Fm-3m RbBr(100) on Fm-3m BaTe(100) by r2SCAN+rVV10 -> work of separation 0.489 J/m², shortest distance across 3.43 Å, interface dipole -0.799 eV
PbSe(100)/cubic ZrO₂(111) heterojunction by r2SCAN+rVV10 with HSE06 band edges -> valence offset (film less substrate) 2.87 eV, conduction offset (film less substrate) -1.81 eV
K(110) on top of TiW(110) [bcc (110)] by r2SCAN+rVV10 -> work of separation 1.07 J/m², shortest distance across 3.36 Å, contact potential -2.19 eV
hexagonal Ti₅Si₃ by r2SCAN meta-GGA -> formation energy -0.80 eV per atom; vs expt.: formation enthalpy -138 kcal/mol, or -0.748 eV/atom (298 K)